Simulation summary

Compound  Symmetry  Functional  Result
Al<sub>3</sub>OsY<sub>10</sub>  No. 194  r2SCAN meta-GGA  density 4.99 g/cm³; energy above competing phases -3 meV/atom; cohesive energy 4.59 eV/atom; states at Fermi level 0.77 per eV per atom
ZrLaSb  No. 129  r2SCAN meta-GGA  density 6.85 g/cm³; cohesive energy 5.02 eV/atom; states at Fermi level 0.535 per eV per atom
Mn<sub>6</sub>Si<sub>2</sub>B  No. 189  DFT (PBEsol)  density 7.07 g/cm³; energy above competing phases 80 meV/atom; states at Fermi level 1.11 per eV per atom
Ca<sub>2</sub>H<sub>3</sub>Br  No. 164  r2SCAN meta-GGA  density 3.01 g/cm³; energy above competing phases 14 meV/atom; cohesive energy 3.18 eV/atom
BiErO<sub>3</sub>  No. 161  r²SCAN+rVV10  density 9.31 g/cm³
cubic antiperovskite Mg<sub>3</sub>AsN  -  r2SCAN meta-GGA  density 3.64 g/cm³; energy above competing phases -34 meV/atom; cohesive energy 3.46 eV/atom
Ca<sub>16</sub>Ge<sub>15</sub>O<sub>48</sub>N  No. 2  r²SCANh  density 5.09 g/cm³; energy above competing phases 183 meV/atom
Os<sub>4</sub>Sr<sub>7</sub>O<sub>19</sub>  No. 12  r2SCAN meta-GGA  density 7.13 g/cm³; energy above competing phases -6 meV/atom; cohesive energy 5.49 eV/atom; states at Fermi level 0.28 per eV per atom